Calculated properties

Formula, Symmetry, System, Method, Remark, Result
adsorbed SiI₃N(C(CH₃)(NCH₃))(CH₃) on Ni/Si-terminated (010) NiSi (b < a < c), -, -, r2SCAN+rVV10//rev-vdW-DF2, "the same calculation in rev-vdW-DF2 missed its lab check on binding energies; a lower, chelated state may have been missed", Gibbs adsorption energy within the harmonic approximation at 200 °C and 10 Pa -0.60 eV; Gibbs adsorption energy within the harmonic approximation at 300 °C and 10 Pa -0.25 eV; Gibbs adsorption energy within the harmonic approximation at 400 °C and 10 Pa 0.10 eV
diffusion of the interstitial F along the coincidence interface of tetragonal MoSi2(110) with Ta-terminated WC-type TaN(0001), -, "domain-matched at 4:9 surface unit cells, 0.1° twist, TaN carrying strains of 2.8% and 2.5%", DFT-PBEsol, the same calculation in r2SCAN missed its lab check; an idealized interface, "activation energy for migration along [1̄11] 2.22 eV; in-plane migration barrier perpendicular to [1̄11] 2.22 eV; minimum migration barrier over directions, relative to the bulk value 1.98 eV; migration barrier in the easiest direction minus the bulk's, plus the segregation energy -1.85 eV"
a-GaZnO (Ga:Zn = 2:1), -, "96 O atoms, sample 6, generated by quenching, no defect introduced", DFT-r2SCAN, such values missed their lab check; a learned potential made the glass, "avg. ¹⁷O QCC magnitude (C_Q, all sites) 4.81 MHz; average absolute nuclear quadrupole coupling constant (C_Q) of ¹⁷O for the 80 sites with 3-fold metal coordination 5.17 MHz; average absolute nuclear quadrupole coupling constant (C_Q) of ¹⁷O for the 14 sites with 4-fold metal coordination 2.79 MHz"
aqueous-phase hydrolysis of the Si-O linkage by water in the SiF₃-OSiH₃ cluster representing SiO₂, -, "associative pathway in pure water, 2 extra explicit H2O", DLPNO-CCSD(T)/CBS//B3LYP-D4 plus ωB97M-V/SMD solvation, "this method missed its lab check; no saddle was found, so a constrained structure stands in for it", Gibbs free energy change at 25 °C from the separated reactants to transition state 1 (Si-O bond-forming step) 25.1 kJ/mol
reaction Hf(N(CH3)2)3Cp(g) + 2 SiH4(g) → HfSi2(s) + 4 C2H4(g) + 3 HCN(g) + 6 H2(g), -, -, optB88-vdW//rev-vdW-DF2, "this method missed its lab check, putting depositions too far uphill", "reaction energy (electronic) 7.98 eV; ΔG_rxn (200 °C, each gas at 1 bar) 0.29 eV; ΔG_rxn (300 °C, each gas at 1 bar) -1.10 eV; ΔG_rxn (400 °C, each gas at 1 bar) -2.49 eV"
planar-constrained hexagonal h-AlN doped with Si on 6.25% of cation sites and charge-balanced by 2.08% cation vacancies, -, "on a wurtzite-phase (0001) template at +1% epitaxial strain, single quasirandom Al₄₄Si₃N₄₈ supercell", r2SCAN+rVV10, -, average Bader charge of Al 2.53 e; average Bader charge of Si 3.19 e; average Bader charge of N -2.52 e
cubic AlMo₃, Pm3̄n, "manganese impurity atoms dissolved, rich limits from the elemental reference phases or the onset of spontaneous vacancy formation, neglecting secondary compound phases", optB86b-vdW on r2SCAN geometries, the same calculation in r2SCAN missed its lab check; this route is in doubt, "Mo-rich equilibrium activation enthalpy of diffusion via V_Mo, with its most stable site as the zero of energy 6.17 eV; Al-rich equilibrium activation enthalpy of diffusion via V_Mo, with its most stable site as the zero of energy 5.75 eV"
hydroxylated α-Al₂O₃(0001) with a bridging OH density of 15.3 nm⁻², -, "band of the bend of OH bonded to two Al (the 2nd highest in wavenumber of 4 such; one mode per cell) at the reacting site after the step O-SiMe3* + ZnEt2 → O-ZnEt* + SiMe3Et (earlier: SiMe3(NMe2) binds at O-H and loses NMe2 as HNMe2), 1.4 nm² surface cell", DFT-PBEsol, "not checked against measurements; another conformer than in r2SCAN+rVV10; the product may have lower forms; rough, from few k-points", IR band intensity per simulation cell (sum over both field directions parallel to the surface) 480 km/mol
the gas-phase dissociative electron attachment e⁻ + Y(NH2)(OiPr)2 → Y(OiPr)2 + NH2⁻, -, -, r2SCAN-D4//ωB97X-D3(BJ), not checked against measurements, thermodynamic threshold energy at 0 K 3.28 eV
"hydroxylated monoclinic HfO2(-111), with 2.3 terminal OH, 2.3 bridging OH and 2.3 H2O per nm²", -, "O atom (bonded to C, and to Hf of the surface) of intact adsorbed HCOOH, coverage 0.76 per nm²", HSE06 ΔSCF on r2SCAN+rVV10 geometries, "its lab check passed, but had no case like this; at best metastable, as a reacted form is lower", "O 1s core-level binding energy (CLBE, from the surface's pre-adsorption vacuum level, aligned to one measured peak) 537.38 eV; O 1s relative binding energy (substrate line set to zero) 2.66 eV"
"selenium-substituted Zn₀.₆₇Mg₀.₃₃O in the layered hexagonal structure held planar, with 4.17% of anion sites occupied by Se", -, "zero external stress, random alloy modelled by one Zn₃₂Mg₁₆O₄₆Se₂ SQS", DFT-PBEsol, not checked against measurements, ΔE relative to wurtzite 85.0 meV per formula unit
SiF₄ on Si-terminated Mo₅Si₃(110), -, -, rev-vdW-DF2, this method missed its lab check on binding energies, Gibbs adsorption energy within the harmonic approximation at 200 °C and 10 Pa 0.85 eV; Gibbs adsorption energy within the harmonic approximation at 300 °C and 10 Pa 1.06 eV; Gibbs adsorption energy within the harmonic approximation at 400 °C and 10 Pa 1.26 eV
amorphous InGaZnO_x (In/Ga/Zn molar ratio 10/1/1), -, "In atom (bonded to 6 O at 2.07 to 2.38 Å), sample 5, generated by quenching, no defect introduced", HSE06 on r2SCAN geometries, "such values missed their lab check, which had only other elements; a learned potential made the glass", quadrupole coupling constant C_Q of ¹¹⁵In 142 MHz
polar orthorhombic (Pca21) HfO₂ with Y on 12.5% of the cation sites and compensating vacancies on 3.12% of the O sites, -, "(111) film, +2% biaxial strain, Hf₂₈Y₄O₆₂ SQS cell, homogeneous polarization switching via the tetragonal phase", r2SCAN+rVV10, -, mean anion–cation relative displacement 0.408 Å; effective anion charge averaged over the switching path -1.98 e
"clean, distorted cubic TaN(100) surface", -, "Cl atom (bonded to Mo) of intact adsorbed MoCl5, adsorbate coverage of 0.65 per nm²", PBEsol ΔSCF on r2SCAN+rVV10 geometries, "its lab check passed, but had no case like this; the thin slab distorts; the surface is metastable, as it has a lower form; may be in another magnetic state; the slab is probably too thin, so it may be 0.4 eV off", "Cl 2p3/2 core-level binding energy (CLBE, Fermi-level reference, aligned to one measured peak) 197.49 eV"
α-quartz O₂Si, P3₂21, "magnesium-phosphorus pair (Mg_{Si}–P_{Si}), spin state with total moment 1 μB for defect charge +2 and 0 μB for defect charge +1", HISS, it has rearranged away from the named sites; such values missed their lab check, "energy released on relaxing charge state +2 from the equilibrium geometry of charge state +1 to its own 1.62 eV; Huang–Rhys factor in charge state +2, starting from the geometry of charge state +1 44; ħΩ (charge +2, +2/+1 configuration coordinate) 31 meV; energy released on relaxing charge state +1 from the equilibrium geometry of charge state +2 to its own 1.78 eV; Huang–Rhys factor in charge state +1, starting from the geometry of charge state +2 44; ħΩ (charge +1, +2/+1 configuration coordinate) 35 meV"
amorphous In-Ga-Zn oxide (In:Ga:Zn = 4:1:1), -, O atom (of those within 4 Å) whose 1s level changes most at an O vacancy holding two H (charge 0), LAK ΔSCF on r2SCAN geometries, not checked against measurements; a learned potential made the glass; some sites include a lasting rearrangement of the glass, "average O 1s binding energy shift of 7 sites with respect to the O average in the defect-free film 0.15 eV; O 1s core-level binding energy shift relative to the O average in the defect-free film (minimum over 7 sites) -0.18 eV; highest O 1s core-level shift among 7 sites, relative to the mean O 1s binding energy of the defect-free film 0.76 eV; 1σ width of the O 1s core-level shift (CLS) distribution for 7 sites 0.31 eV"
the gas-phase abstraction Ir(cod)Cp + H → Ir(cyclo[CH2CH2CHCHCH2CHCHCH])Cp + H2, -, "cod: 1,5-cyclooctadiene", ωB97X-D3(BJ), -, S(products) − S(reactants) at 298 K and 1 bar 28.2 J/(mol K); zero-point energy correction to the reaction enthalpy -11.7 kJ/mol
solution-phase equilibrium C₂H₃O₂⁻ + [Au(C₂H₄O₂)(OH)(H₂O)₂]²⁺ ⇌ [Au(C₂H₃O₂)₂(H₂O)₂]⁺ + H₂O (solvent: water), -, "ligand, in any protonation state: acetate", ωB97M-V/C-PCM//B3LYP-D4 with no outer waters, the same calculation in ωB97M-V/SMD missed its lab check, log stability constant (log₁₀ K) at 25 °C 28.0
Be-substituted rocksalt MgO (6 Be_Mg per 16-f.u. cell), -, "one special quasirandom structure, stress-free geometry, space group P1, pseudocubic a ≤ b ≤ c, mechanically clamped single domain at 0 K", r2SCAN+rVV10 with PBEsol's Born charges and ε∞, "this method missed its lab check; the rock-salt cell is probably only metastable; the rock-salt cell is far from its ideal form; r2SCAN+rVV10 misses the rise in permittivity seen in real (Be,Mg)O films", total (electronic + ionic) dielectric constant along b 15.6; static permittivity εc 7.00
CaF₂(111) slab, -, "ligand transfer F* + Sn(acac)2 → acac* + SnF(acac), which hands acac to a top Ca atom (originally bonded to 7 F), 1.52 nm² supercell", r2SCAN+rVV10, -, "r(O-Ca) at the TS, bond formed 2.31 Å; r(Sn-F) at the TS, bond formed 2.07 Å; Sn–O distance at the saddle point, shorter of two bonds broken by the reaction 3.32 Å; r‡(Sn-O), longer of two cleaved bonds 3.48 Å; length of the shortest of 3 scissile F-Ca bonds in the transition-state geometry 2.27 Å; F–Ca separation at the saddle point (longest of 3 bonds broken in the reaction) 3.50 Å"
O interstitial in 1:2:1 (In:Ga:Zn) amorphous In-Ga-Zn oxide, -, "at a site where it rests at charge 0 as a peroxide ion, with O bonded to Ga at 1.87 Å, Zn at 2.22 Å, and O bonded to Zn at 1.96 Å, In at 2.15 Å, Fermi level at the conduction band minimum, against ½O2", HISS, "a learned potential made the glass; not checked against measurements, and a related check on crystals missed; a single hole may be bound too weakly; one site in one model; includes a lasting rearrangement of the glass", formation energy in charge state -1 -0.30 eV
"layered hexagonal phase of GaN containing calcium at 16.7% and titanium at 16.7% of the cation sites, constrained to stay flat", -, "on a wurtzite-phase (0001) template at +2% epitaxial strain, single quasirandom Ga₃₂Ca₈Ti₈N₄₈ supercell", HSE06 on r2SCAN+rVV10 geometries, not checked against measurements, ΔE relative to the wurtzite film 300.7 meV per formula unit
Ag at the Σ5 (310)[001] symmetric tilt grain boundary in fcc Ir, -, "substituting for Ir 2.9 Å from the boundary plane, one solute atom per 0.94 nm²", DFT-r2SCAN, this method missed its lab check, segregation energy ΔE_seg from a bulk Ir substitutional site (negative if bound) -0.08 eV
the reaction Mo((CH3)3CN)2(N(CH3)2)2* → Mo(CH3C(CH2)(CH3)N)((CH3)3CN)(N(CH3)2)2* + H* on Mo/Si-terminated tetragonal MoSi2(110), -, -, rev-vdW-DF2, this method missed its lab check, activation energy (Ea) relative to the adsorbed reactant state 0.84 eV; transition-state energy relative to the gas-phase reactant -2.34 eV
rutile GeO₂, -, "cadmium dopant on a germanium site (Cd_{Ge}), charge 0, spin 1, about D2h symmetry, nucleus: O with 2 Ge at 1.84 to 1.87 Å and 1 Cd at 2.06 Å, 2.06 Å from the atom with the most spin, mean of 4 alike", DFT-HSE06, -, Np↑ − Np↓ in the atom's PAW sphere 0.223 electrons
a-InGaZnO₄ cooled at a rate of 3 × 10¹² K/s, -, "H atom (neighbours In at 1.76 Å (which has 4 O); nearest O at 2.60 and 2.62 Å) at an O vacancy holding two H (charge 0; as two H on metals; the missing O was bonded to 2 In and 2 Zn; nearest metals In at 2.0 Å, Zn at 2.0 Å, Zn at 2.2 Å, In at 2.7 Å and Ga at 3.3 Å)", HSE06 on r2SCAN geometries, "such values missed their lab check, which had only other elements; a learned potential made the glass", C_Q (e²qQ/h) of ²H 0.052 MHz; EFG asymmetry parameter η 0.23
α-Ge, -, "carbon-sulfur pair (C_{Ge}–S_{Ge}), at the measured lattice, charge +1, spin 1/2, about C3v symmetry, nucleus: S with 3 Ge at 2.40 Å, part of the defect, 3.29 Å from the atom with the most spin", DFT-HSE06, -, CQ(³³S) 24.9 MHz; EFG asymmetry parameter η 0.00; integrated spin magnetization in the atom's Voronoi volume 0.020 electrons; site-projected net spin of s character (PAW sphere) 0.005 electrons; Np↑ − Np↓ in the atom's PAW sphere 0.009 electrons
Si2N2O, -, "recoiling N atom, sinoite structure, axes c < b < a, bonded to 3 Si, 200-atom cell at 0 K, kicked along [0.71 -0.33 1], 32° from pointing at a bonded neighbour, on a line that passes 0.9 Å from the Si atom 1.4 Å ahead", r2SCAN molecular dynamics, -, maximum PKA displacement at a recoil energy of 11.9 eV 1.19 Å; maximum PKA displacement at a recoil energy of 14.3 eV 1.45 Å; maximum PKA displacement at a recoil energy of 17.2 eV 1.86 Å; maximum PKA displacement at a recoil energy of 20.6 eV 3.16 Å; maximum PKA displacement at a recoil energy of 24.8 eV 3.91 Å; maximum PKA displacement at a recoil energy of 27.1 eV 4.72 Å
zircon-type HfO₄Si, -, "fluorine-lanthanum pair (F_{O}–La_{Hf}), most favourable atomic arrangement for each defect charge", HSEsol, not checked against measurements, transition level ε(0/+) measured from the VBM 0.25 eV; ∂(ε(+1/0) − E_VBM)/∂P -5 meV/GPa; linear pressure coefficient of E_CBM − ε(+1/0) 28 meV/GPa
hydroxyl-terminated bixbyite In₂O₃(111) with 3.4 bridging OH groups per square nanometer, -, "surface In atom (bonded to 6 O; 1.7 Å below the adsorbate-free surface's top heavy atom) beside reacted acetylacetone (enol) (split into C5H7O2 (on In) and H (on O)), adsorbate coverage of 0.56 per nm²", r2SCAN+rVV10, other products may be lower, shortest In–O bond 2.12 Å; d_max(In–O) 2.26 Å
WC, P-6m2, "Be migration by the vacancy mechanism, on W's site, paired with a vacancy of W", optB86b-vdW on r2SCAN geometries, not checked against measurements; may not be converged with the cell's size; the host rearranges differently round the pair and the lone vacancy, "Eb(solute–vacancy), with Eb > 0 for attraction 0.99 eV"